Computed values

r²SCAN run on La3Ni (Pnma), (100) facet, 10.5-Å-thick slab finished: average DOS within approximately ±0.2 eV of the Fermi level = 1.255 states/eV per atom
GGA-PBEsol run on VNi6Ge6 (P6/mmm), (10-11) surface, 3.8 Å film finished: average DOS within approximately ±0.2 eV of the Fermi level = 0.806 states/eV per atom, spin polarization near EF = -2.45 %, highest spin magnetic moment among all atomic sites = 0.890 μB